Simulation summary

Within r²SCAN, orthorhombic Cs3IO5 (space group Cmcm) is found to have an electron Frohlich coupling of 4.32, an electron polaron binding of 121 meV, an electron polaron mass of 1.8 m_e, a hole Frohlich coupling of 23.4 and a mean longitudinal polar phonon of 26 meV.
Within r2SCAN+rVV10 and r2SCAN, triclinic MgCrO4·5H2O (space group P-1) is found to have an electron Frohlich coupling of 14.3, a hole Frohlich coupling of 12.2 and a mean longitudinal polar phonon of 68 meV.